DFT results

## SrY2S3(11-20) surface (space group P-3m1), 4.0 Å thick film
DFT (PBEsol) results
ionization potential (IP): 1.88 eV

## ordered In0.8Al0.2P0.4Sb0.6(010) surface (space group Cm), 4.4 Å thick film
r2SCAN meta-GGA results
ionization potential (IP): 5.31 eV

## In2AlN3(100) surface (space group I-4m2), 6.7 Å thick film
PET-MAD-S 1.6 (machine-learned potential) results
surface formation energy: 1.69 J m⁻²

## CdHgZnSe3 (space group P3m1)
DFT (PBEsol) results
calculated E_gap (HOMO-LUMO): 0.000 eV